compound, system, functional, remark, ΔE_seg from a substitutional site in bulk RuAl (negative = attractive) [eV]
Ni on the Al site at the coincidence interface between RuAl(110) and O-terminated α-quartz SiO2(0001), "most compressed Al site, solute density 1/1.26 nm⁻², coincidence cell 10:6, twist 0°, ε(SiO2) = 1.1%, -1%", DFT-r2SCAN, "not checked against measurements; an idealized interface, with no sites tried inside the SiO2; the partner has distorted; the host has moments that may be an artifact; the interface was relaxed in a higher electronic state", 0.42